Calculated properties

We ran PBEsol on r2SCAN+rVV10 geometries on a shorted capacitor of polar (Pca21) Hf0.5Zr0.5O2 (001) between W(110) electrodes (8 cation planes thick, ordered alloy, bcc W strained to fit the film, abrupt single-domain model, polarization counted from cubic fluorite, with 1/2 O removed and 1/2 F added for each outermost cation at its top interface, at the top electrode) (remark: the same calculation in r2SCAN+rVV10 missed its lab check; includes any change in the interface's bonding) and found that its switching-induced shift of the electron injection barrier (P away from minus toward the electrode) is -0.54 eV.
We ran RPBE on r2SCAN+rVV10 geometries on a shorted capacitor of polar (Pca21) Hf0.5Zr0.5O2 (001) between RuAl(110) electrodes (8 cation planes thick, ordered alloy, CsCl-type RuAl strained to fit the film, abrupt single-domain model, polarization counted from cubic fluorite, with 1/2 O removed and 1/2 N added for each outermost cation at its top interface, at the top electrode) (remark: the same calculation in r2SCAN+rVV10 missed its lab check; includes any change in the interface's bonding) and found that its switching-induced shift of the electron injection barrier (P away from minus toward the electrode) is -0.03 eV.